{"compound": "Ge4SeS3", "space_group": "Pm", "method": "HSE06+SOC", "undoped conductivity over relaxation time (600 K) [×10¹⁸ per Ω m s]": 0.00033, "undoped conductivity over relaxation time (900 K) [×10¹⁸ per Ω m s]": 0.019}
{"compound": "AgBiZnO4", "space_group": "Imma", "method": "r²SCAN+SOC", "remark": "The undoped crystal's own electrons and holes change the coefficient by 10 μV/K or more up to 10²¹ per cm³ at 300 K, up to 10²¹ at 600 K and up to 10²¹ at 900 K, and the second set's often at heavier doping and lower temperature too. Those values, of which some even have their sign reversed, hang on the overlap, and on giving electrons and holes the same relaxation time. r2SCAN can close a real gap. HSE06 gives these bands a gap of 0.37 eV; The holes are so heavy that they may hop rather than move in bands, which the calculation assumes", "undoped conductivity over relaxation time (300 K) [×10¹⁸ per Ω m s]": 6.0, "undoped conductivity over relaxation time (600 K) [×10¹⁸ per Ω m s]": 11, "undoped conductivity over relaxation time (900 K) [×10¹⁸ per Ω m s]": 17}
{"compound": "HgGeSe", "space_group": "C2/m", "method": "HSE06+SOC", "undoped conductivity over relaxation time (best conducting, 300 K) [×10¹⁸ per Ω m s]": 140, "undoped conductivity over relaxation time (best conducting, 600 K) [×10¹⁸ per Ω m s]": 140, "undoped conductivity over relaxation time (best conducting, 900 K) [×10¹⁸ per Ω m s]": 140, "undoped conductivity over relaxation time (second, 300 K) [×10¹⁸ per Ω m s]": 53, "undoped conductivity over relaxation time (second, 600 K) [×10¹⁸ per Ω m s]": 54, "undoped conductivity over relaxation time (second, 900 K) [×10¹⁸ per Ω m s]": 57}
{"compound": "InSe3", "space_group": "P1", "method": "r²SCAN+SOC", "remark": "The undoped crystal's own electrons and holes change the coefficient by 10 μV/K or more up to 10¹⁹ per cm³ at 900 K, and the second set's often at heavier doping and lower temperature too. Those values, of which some even have their sign reversed, hang on the gap, and on giving electrons and holes the same relaxation time. r2SCAN usually makes a gap too narrow. HSE06 gives these bands a gap of 1.37 eV", "undoped conductivity over relaxation time (600 K) [×10¹⁸ per Ω m s]": 0.0017, "undoped conductivity over relaxation time (900 K) [×10¹⁸ per Ω m s]": 0.050}
{"compound": "Sr2ZnZrS5", "space_group": "Cmc2_1", "method": "HSE06+SOC", "undoped conductivity over relaxation time (a, 900 K) [×10¹⁸ per Ω m s]": 0.00032, "undoped conductivity over relaxation time (b, 900 K) [×10¹⁸ per Ω m s]": 2.9e-05, "undoped conductivity over relaxation time (c, 900 K) [×10¹⁸ per Ω m s]": 0.00011}
{"compound": "YSeS", "space_group": "Immm", "method": "r²SCAN+SOC", "remark": "The undoped crystal's own electrons and holes change the coefficient by 10 μV/K or more up to 10¹⁸ per cm³ at 600 K and up to 10²⁰ at 900 K, and the second set's often at heavier doping and lower temperature too. Those values, of which some even have their sign reversed, hang on the gap, and on giving electrons and holes the same relaxation time. r2SCAN usually makes a gap too narrow. HSE06 gives these bands a gap of 1.24 eV", "undoped conductivity over relaxation time (600 K) [×10¹⁸ per Ω m s]": 0.037, "undoped conductivity over relaxation time (900 K) [×10¹⁸ per Ω m s]": 0.58}
{"compound": "Sn3TeSeS", "space_group": "P2_1/m", "method": "HSE06+SOC", "undoped conductivity over relaxation time (300 K) [×10¹⁸ per Ω m s]": 5.9e-05, "undoped conductivity over relaxation time (600 K) [×10¹⁸ per Ω m s]": 0.030, "undoped conductivity over relaxation time (900 K) [×10¹⁸ per Ω m s]": 0.31}
{"compound": "HgZn3Se4", "space_group": "Pmn2_1", "method": "r²SCAN+SOC", "undoped conductivity over relaxation time (600 K) [×10¹⁸ per Ω m s]": 0.00010, "undoped conductivity over relaxation time (900 K) [×10¹⁸ per Ω m s]": 0.0063}